DFT results

Compound; Space group; System; Functional; Softest optical mode frequency at q = 0 (negative if unstable) [cm⁻¹]
CoPdGe4; R-3m; -2% biaxial strain in the (0001) plane; r2SCAN meta-GGA; 61.86